Crystal, Space group, System, Method, Remark, Result
hcp gold, -, -0.5% axial strain in the [11-20] direction, HSE12s, "doubtful: the k-mesh, or the interpolation on it, may be too coarse", lowest optical phonon at the zone centre (negative if imaginary) 47.48 cm⁻¹
Sc3RhZn2, P4/mmm, using the Y3RhZn2 cell parameters, PBEsol, -, lowest optical phonon at the zone centre (negative if imaginary) 63.71 cm⁻¹
Mg2CdHgS2Se2, Pmm2, +1.5% biaxial strain in the (010) plane, r2SCAN, -, lowest optical phonon at the zone centre (negative if imaginary) 30.15 cm⁻¹; mean electronic relative permittivity 5.478; long-wavelength refractive index (mean over directions) 2.341
HfSeH2, Pmn21, -, MACE-MPA-0 (machine-learned potential), -, lowest optical phonon at the zone centre (negative if imaginary) 67.34 cm⁻¹